Computed values

1. ZnTeO3 (zinc tellurite) [Pnma]: r2SCAN shifted to the HSE06 gap refractive index na at 589 nm 2.02, refractive index nb at 589 nm 2.11, refractive index for 589 nm light polarised parallel to the c-axis 2.03
2. CsAl(NH2)4 [P4/n]: r2SCAN+rVV10 shifted to the HSE06 gap n⊥c (λ = 589 nm) 1.69, refractive index for 589 nm light polarised parallel to the c-axis 1.66
3. LiPaMoO4 [C2/m]: r2SCAN+U shifted to the HSE06 gap n (λ = 589 nm, E nearly ⊥ ab) 2.42, refractive index n at 5° from [100] (λ = 589 nm) 2.86, refractive index nb at 589 nm 2.94
4. Ba3SrOs2O9 [P-3m1]: r2SCAN shifted to the HSE06 gap n⊥c (λ = 589 nm) 2.65, refractive index for 589 nm light polarised parallel to the c-axis 2.64
5. Rb4YNp3S8 [R-3m]: r2SCAN+rVV10 shifted to the HSE06 gap n⊥c (λ = 589 nm) 2.76, refractive index for 589 nm light polarised parallel to the c-axis 2.24
6. ordered Cs0.4K0.6H [C2/m]: r2SCAN+rVV10 shifted to the HSE06 gap n (λ = 589 nm, E nearly ⊥ ab) 1.69, refractive index n at 3° from [100] (λ = 589 nm) 1.69, refractive index nb at 589 nm 1.70
7. Ag2MnGeS4 [I-4]: r2SCAN shifted to the HSE06 gap n⊥c (λ = 589 nm) 2.70, refractive index for 589 nm light polarised parallel to the c-axis 2.68
8. C10H10F2N6O6 [P21/c]: r2SCAN+rVV10 shifted to the HSE06 gap 589 nm refractive index for polarization 38° off the c-axis 1.47, refractive index n at 34° from [100] (λ = 589 nm) 1.82, refractive index nb at 589 nm 2.06
9. K3Y3TeS8 [R-3m]: r2SCAN+rVV10 shifted to the HSE06 gap n⊥c (λ = 589 nm) 2.85, refractive index for 589 nm light polarised parallel to the c-axis 2.42
10. RbKMg2P2 [P4mm]: r2SCAN+rVV10 shifted to the HSE06 gap n⊥c (λ = 589 nm) 2.66, refractive index for 589 nm light polarised parallel to the c-axis 2.61
11. Rb2Y2US6 [C2/m]: r2SCAN+rVV10 shifted to the HSE06 gap refractive index n for 589 nm light polarised normal to (001) 1.99, refractive index n at 5° from [100] (λ = 589 nm) 2.15, principal refractive index at 589 nm (5° from b) 2.16
12. Ba8V7O22 [C2/m]: r2SCAN+U shifted to the HSE06 gap refractive index n at 21° from [100] (λ = 589 nm) 2.14, 589 nm refractive index for polarization 31° off the c-axis 2.53, refractive index nb at 589 nm 3.29